When hexagonal SrAgP (P63/mmc, #194) is calculated with r2SCAN, the lattice contribution to the thermal conductivity at 300 K, maximized over direction (Boltzmann equation, r2SCAN functional) is 4.05 W m-1 K-1, the r2SCAN BTE mean free path Λ50 at 50% thermal conductivity accumulation at 300 K is 14.0 nm and the average LTC at 300 K excluding isotope scattering, from r2SCAN Boltzmann transport calculations is 3.82 W m-1 K-1. We ran r2SCAN on marcasite-type OsP2 and found that its lattice contribution to the thermal conductivity at 300 K, maximized over direction (Boltzmann equation, r2SCAN functional) is 40.38 W m-1 K-1, its r2SCAN BTE mean free path Λ50 at 50% thermal conductivity accumulation at 300 K is 172.6 nm and its average LTC at 300 K excluding isotope scattering, from r2SCAN Boltzmann transport calculations is 39.80 W m-1 K-1. When K4CdP2 (R-3m) (temperature: 300) is calculated with r²SCAN+rVV10, the lattice contribution to the thermal conductivity at 300 K, maximized over direction (Boltzmann equation, r2SCAN functional) is 1.56 W m-1 K-1, the lowest principal lattice thermal conductivity at 300 K from the phonon Boltzmann equation with r2SCAN force constants is 1.39 W m-1 K-1, the κph anisotropy ratio (max/min, 300 K, r2SCAN-BTE) is 1.12, the average LTC at 300 K excluding isotope scattering, from r2SCAN Boltzmann transport calculations is 1.51 W m-1 K-1, the ⟨Γ/ω⟩ (phonon BTE, r2SCAN, 300 K) is 3.9 % and the r2SCAN BTE mean free path Λ50 at 50% thermal conductivity accumulation at 300 K is 25.6 nm. We ran r2SCAN on tetragonal NaMgAs (P4/nmm, #129) and found that its lattice contribution to the thermal conductivity at 300 K, maximized over direction (Boltzmann equation, r2SCAN functional) is 2.81 W m-1 K-1, its r2SCAN BTE mean free path Λ50 at 50% thermal conductivity accumulation at 300 K is 8.2 nm, its average LTC at 300 K excluding isotope scattering, from r2SCAN Boltzmann transport calculations is 2.42 W m-1 K-1, its proportion of heat-carrying phonon scattering due to four-phonon interactions in an r2SCAN BTE calculation at 300 K is 20 %, its BTE-calculated LTC along the a axis at 300 K using r2SCAN is 2.81 W m-1 K-1 and its κ_lat,b (300 K, BTE, r2SCAN) is 2.81 W m-1 K-1.